Computed values

HSE06 predicts that the complex formed by a substitutional fluorine impurity at the oxygen site and a substitutional fluorine impurity at the oxygen site in quartz-type GeO2 (charge -1, spin 1/2, about C1 symmetry, nucleus: Ge with 2 O at 1.82 Å, 1 F at 1.83 Å and 1 Ge at 2.67 Å, with the most spin) (remark: this charge is never the stable one; the isotropic part lacks core polarization) has a ⁷³Ge Fermi contact hyperfine interaction of -676 MHz and an anisotropic ⁷³Ge hyperfine coupling constant b (A∥ = a + 2b) of -9.63 MHz.
PBEsol on HSE06 geometries predicts that interstitial H in diamond-cubic Ge (space group Fd-3m) (at the measured lattice, charge 0, spin 1/2, about D3d symmetry, nucleus: Ge with 1 H at 1.68 Å and 3 Ge at 2.41 to 2.42 Å, with the most spin, mean of 2 alike) (remark: this charge is never the stable one; probably depends on the cell's size; the isotropic part lacks core polarization) has a ⁷³Ge Fermi contact hyperfine interaction of -26.2 MHz and an anisotropic ⁷³Ge hyperfine coupling constant b (A∥ = a + 2b) of -3.03 MHz.
HSE06 gives a substitutional gold impurity at the silicon site in zinc-blende SiGe (an ordered alloy, charge +1, spin 1, about C1 symmetry, nucleus: Ge with 3 Si at 2.38 to 2.41 Å and 1 Au at 2.49 Å, 2.49 Å from the atom with the most spin) (remark: the ground state is unsure; the isotropic part lacks core polarization) a ⁷³Ge Fermi contact hyperfine interaction of -15.6 MHz and an anisotropic ⁷³Ge hyperfine coupling constant b (A∥ = a + 2b) of -6.37 MHz.
r2SCAN on HSE06 geometries gives the complex formed by a substitutional germanium impurity at the aluminum site and a substitutional carbon impurity at the aluminum site in α-Al2O3 (charge -1, spin 1/2, about C3 symmetry, nucleus: Ge with 3 O at 1.89 Å and 1 C at 1.91 Å, part of the defect and with the most spin) (remark: this charge is never the stable one; the isotropic part lacks core polarization) a ⁷³Ge Fermi contact hyperfine interaction of -852 MHz and an anisotropic ⁷³Ge hyperfine coupling constant b (A∥ = a + 2b) of -20.9 MHz.